Within HSE06 ΔSCF on r2SCAN+rVV10 geometries, a surface Zn atom (bonded to 2 O and F, and to 2 Cl of the adsorbate; 1.5 Å below the adsorbate-free surface's top heavy atom) beside reacted ZrCl4 (split into Cl3F2Zr (with F2 from the slab, on O and Zn) and Cl (on Zn)) on wurtzite ZnO(10-10) fluorinated to 11.9 F/nm² (coverage 0.75 per nm²) (remark: its lab check passed, but had no case like this; the surface is metastable, as it has a lower form; its calibration, in a metal, may not carry over; other products may be lower) is found to have a Zn 2p3/2 core-level binding energy (CLBE, from the surface's pre-adsorption vacuum level, aligned to one measured peak) of 1029.14 eV.